Q: What does rev-vdW-DF2//r2SCAN+rVV10 give for the reaction Si-H* + PH2(tBu) → Si-PH(tBu)* + H2 (PH2(tBu) = (tert-butyl)phosphine) on Si(100)-(2×1) with H-Si-Si-H surface dimers (one H per dimer atom) (in-plane cell area 1.18 nm²) (remark: not checked against measurements; the gaseous product is hardly bound there)?
A: The energy of the adsorbed products relative to the separated reactants is -0.07 eV.

Q: What does rev-vdW-DF2 give for the reaction AlFI* → AlF* + I* on Al-terminated Al3Ta(110) (remark: this method puts whole depositions too far uphill)?
A: The reaction energy at infinite separation of the adsorbed species is 0.46 eV.

Q: What does r2SCAN+rVV10 give for the reaction Al-O + HCl → Al-Cl + H-O of one molecule with one Al-O bond in Al2O3 glass (local geometry of one bond selected for a low transition state: length 1.77 Å, Al–O–Al angles involving it 91° and 138°, 4 O nearest neighbours at the attacked Al, 3 Al at the leaving O) (remark: this method missed its lab check on reaction energies; a learned potential made the glass; other bonds change too; the search is unsure in glasses with a metal; the molecule falls apart with next to no barrier; the attacked bond doesn't fully break)?
A: The overall reaction energy from the free gas molecule and guest-free glass to the product (negative if downhill) is -0.20 eV.

Task: estimate the r2SCAN+rVV10//rev-vdW-DF2 result for CHOH* → COH* + H* on the Si-terminated NbSi2(10-12) surface (remark: not checked against measurements; the surface itself rearranges).
Answer: reaction energy at infinite separation of the adsorbed species -0.05 eV

Task: estimate the rev-vdW-DF2 result for the reaction Al(C2H5)2(Cp)* → Al(C2H5)(Cp)* + C2H5* on Al-terminated θ-CuAl2(001) (remark: this method puts whole depositions too far uphill; a bond is so stretched that an adsorbate may be little more than its pieces).
Answer: reaction energy at infinite separation of the adsorbed species -0.30 eV

Q: What does rev-vdW-DF2//r2SCAN+rVV10 give for the reaction HfCp2Me2 → Hf(C5H5)2Me* + Me* (HfCp2Me2 = bis(cyclopentadienyl)dimethylhafnium) on clean Ru(0001) (in-plane cell area 1.01 nm²) (remark: not checked against measurements)?
A: The energy of the adsorbed products relative to the separated reactants is -2.76 eV.

Q: What does r2SCAN+rVV10//rev-vdW-DF2 give for the reaction MoF* + H* → Mo* + HF* on Si-terminated hexagonal MoSi2(10-11) (remark: this method puts whole depositions too far uphill)?
A: The reaction energy at infinite separation of the adsorbed species is 2.49 eV.

Q: What does optB88-vdW//rev-vdW-DF2 give for the loss of one H atom from adsorbed CH2CHCH2 to the Rh(111) surface, leaving CH2CHCH* and H* (remark: not checked against measurements)?
A: The reaction energy at infinite separation of the adsorbed species is 0.17 eV.

Q: What does r2SCAN+rVV10 give for the reaction Mo(NtBu)2(NMe2)2 → Mo(NtBu)2(NMe2)* + NMe2* (Mo(NtBu)2(NMe2)2 = bis(tert-butylimido)bis(dimethylamido)molybdenum) on clean Pt(111) (in-plane cell area 1.07 nm²) (remark: not checked against measurements; its electronic state is in doubt)?
A: The adsorbed-product state energy with respect to the isolated reactants (with annealing of the surface) is -4.05 eV.

Task: estimate the r2SCAN+rVV10//rev-vdW-DF2 result for the reaction (Cp)* → cyclo[CCHCHCHCH]* + H* on Ru/Si-terminated CsCl-type RuSi(110) (remark: not checked against measurements).
Answer: reaction energy at infinite separation of the adsorbed species 0.33 eV

Q: What does optB88-vdW//r2SCAN+rVV10 give for the reaction [C4H7O2]* + Hf(NMe2)4 → NMe2* + [C4H7O2]Hf(NMe2)3 (Hf(NMe2)4 = tetrakis(dimethylamido)hafnium) at a full inhibitor layer of butanoic acid (bound by nPrCOOH + NH2* → C4H7O2* + NH3; 4.3 per nm²), less one molecule per cell, on a-Si3N4 with 4.3 NH2/nm² and 4.3 NH/nm² (in-plane cell area 1.16 nm²) (remark: not checked against measurements; its edge-sharing tetrahedra may be unusually reactive; one patch of a glass that a learned potential made; the slab has a lower form)?
A: The energy of the adsorbed products relative to the separated reactants is -1.55 eV and the ΔE_rxn (separated reactants → separated products) is -0.22 eV.

Task: estimate the r2SCAN+rVV10 result for the reaction P-O + NH3 → P-NH2 + H-O of one molecule with one P-O bond in Si28B6P4O75 model of BPSG with three B and two P for every 14 Si (at one typical 1.58 Å bond of the attacked PO4 unit, leaving O attached to 1 B and 1 P, its other bond at 140° to this one) (remark: this method missed its lab check on reaction energies; the glass is a bond-switching model; other bonds change too).
Answer: overall reaction energy from the free gas molecule and guest-free glass to the product (negative if downhill) -0.17 eV

Q: What does optB88-vdW//rev-vdW-DF2 give for the MoOCl4* + Si* -> MoOCl3* + SiCl* step on the Si-terminated Mo5Si3(110) slab (remark: this method puts whole depositions too far uphill; a bond is so stretched that an adsorbate may be little more than its pieces)?
A: The reaction energy at infinite separation of the adsorbed species is -1.13 eV.

Task: estimate the optB88-vdW//rev-vdW-DF2 result for the reaction CCN* → C2* + N* on Al/Ni-terminated NiAl(110) (remark: not checked against measurements).
Answer: reaction energy at infinite separation of the adsorbed species -0.30 eV

Task: estimate the optB88-vdW//r2SCAN+rVV10 result for the reaction [C4H8O]H* + HfCl4 → [C4H8O]HfCl3* + HCl at a full inhibitor layer of butanal (bound by butanal + H* → C4H9O*; 3.0 per nm²), less one molecule per cell, on hydroxylated m-ZrO2(-111) with 4.5 × 10¹⁴ bridging OH/cm² (in-plane cell area 1.33 nm²) (remark: not checked against measurements).
Answer: ΔE_rxn (separated reactants → separated products) -0.59 eV

Q: What does rev-vdW-DF2 give for the H*-assisted removal of one ligand from Cu(acac)2* as Hacac* to leave Cu(acac)* on Cu(111) (Hacac: acetylacetone (enol), acac: acetylacetonate) (remark: this method puts whole depositions too far uphill)?
A: The reaction energy at infinite separation of the adsorbed species is -0.14 eV.